Computed values

otherwise bare Si(001)-(2×1), reaction PH2* → PH* + H* (decomposition of an adsorbed fragment; the group's H moves to a surface Si atom that is three or more bonds from its site, and its P atom bonds to a surface Si atom that is bonded to its site) at neighbouring atoms of two dimers in one row (Si-PH2 and Si-H), 2.36 nm² supercell by r²SCAN+rVV10 (remark: a state with two lone dangling bonds may have a lower, spin-polarized form; the reference surface isn't in its lowest form) -> length of the new H-Si bond in the product 1.49 Å, length of the new P-Si bond in the product 2.28 Å
methylated amorphous SiO2 as a model for SiOCH, with 2.8 Si–CH3 nm⁻² and 1.4 OH nm⁻², reaction C2H3O2* + H2 → AcOH + H* at a full inhibitor layer of acetic acid (bound by AcOH + OH* → C2H3O2* + H2O; 0.7 per nm²), surface cell area 1.45 nm² by r²SCAN+rVV10 (remark: one patch of a glass that a learned potential made; the slab may have a lower form) -> length of the new H-Si bond in the product 1.47 Å